First-principles data

## GeMn₂Ni₄Si (P4/mmm)
r2SCAN results
mean density of states in a window of roughly ±0.2 eV centred on E_F: 0.567 states/eV per atom
spin polarization near the Fermi level: -32.45 %
maximum spin magnetic moment on a single atom: 3.769 μB

## lead magnesium zinc selenide (Pb₂MgZnSe₄) (Pmmm)
BLYP results
mean density of states in a window of roughly ±0.2 eV centred on E_F: 0.156 states/eV per atom

## Y₂Fe₂In intermetallic (Cmmm), +1.6% equibiaxial strain in (010)
optPBE-vdW results
mean density of states in a window of roughly ±0.2 eV centred on E_F: 0.969 states/eV per atom
strain-induced change in total energy: 4.338 meV/atom
average in-plane stress (tensile positive): 2.106 GPa

## Fe₃Al intermetallic (Fm-3m)
LDA results
mean density of states in a window of roughly ±0.2 eV centred on E_F: 1.190 states/eV per atom
mean Fermi velocity ⟨v_F⟩: 1.838 10⁵ m/s
spin polarization near the Fermi level: 10.67 %
maximum spin magnetic moment on a single atom: 2.179 μB
MCA energy (positive for easy-axis anisotropy): 0.000 meV/atom
K_u: 0.000 MJ/m³
observed: ordered moment = 1.46 μB (for Fe, Fe II site, average), magnetic anisotropy constant = -0.019 MJ/m³ (D03, 80 K, ordered)

## calcium arsenide (CaAs) (P6₃/mmc), wurtzite starting geometry
PBEsol results
mean density of states in a window of roughly ±0.2 eV centred on E_F: 1.469 states/eV per atom
mean Fermi velocity ⟨v_F⟩: 2.149 10⁵ m/s
relative energy E_rel (reference: P-62m structure): 536.8 meV/atom

## IrNiCu2Ag3 (Cm)
PBEsol results
mean density of states in a window of roughly ±0.2 eV centred on E_F: 0.662 states/eV per atom

## calcium cobalt copper oxide (Ca₂Co₂CuO₅) (Amm2), +2% equibiaxial strain in (001)
v2-sregTM results
remark: doubtful: the result may owe much to the strain of another method's geometry
mean density of states in a window of roughly ±0.2 eV centred on E_F: 0.310 states/eV per atom
spin polarization near the Fermi level: -37.33 %
maximum spin magnetic moment on a single atom: 1.656 μB

## sodium tin telluride (NaSn₂Te₃) (Immm)
r2SCAN results
mean density of states in a window of roughly ±0.2 eV centred on E_F: 0.434 states/eV per atom

## C15 TaV₂ (Fd-3m)
r2SCAN results
mean density of states in a window of roughly ±0.2 eV centred on E_F: 1.588 states/eV per atom

## NbFeIrNi intermetallic (Pmmm), -1.5% equibiaxial strain in (001)
PBEsol results
mean density of states in a window of roughly ±0.2 eV centred on E_F: 0.657 states/eV per atom
mean Fermi velocity ⟨v_F⟩: 3.490 10⁵ m/s
spin polarization near the Fermi level: -36.09 %
maximum spin magnetic moment on a single atom: 1.603 μB
orbital contribution to the magnetic moment of the most magnetic element: 0.068 μB
strain-induced change in total energy: 7.377 meV/atom

## Ti3TaTl2C2 (P3m1), at 3 GPa
r2SCAN+SOC results
mean density of states in a window of roughly ±0.2 eV centred on E_F: 0.329 states/eV per atom

## NpAsTe (P4/nmm)
PBEsol+SOC results
mean density of states in a window of roughly ±0.2 eV centred on E_F: 1.992 states/eV per atom
maximum spin magnetic moment on a single atom: 3.171 μB
max. abs. orbital moment on a single atom: 3.374 μB

## calcium copper oxide (CaCuO₂) (Cmmm)
vdW-DF2 results
mean density of states in a window of roughly ±0.2 eV centred on E_F: 0.277 states/eV per atom

## ZrRhAgSn intermetallic (F-43m)
BLYP results
mean density of states in a window of roughly ±0.2 eV centred on E_F: 0.382 states/eV per atom
mean Fermi velocity ⟨v_F⟩: 2.877 10⁵ m/s

## MnP-type PdSi
rev-vdW-DF2 results
mean density of states in a window of roughly ±0.2 eV centred on E_F: 0.246 states/eV per atom

## SrMoPO2 (P4/mmm)
r2SCAN+rVV10 results
mean density of states in a window of roughly ±0.2 eV centred on E_F: 0.305 states/eV per atom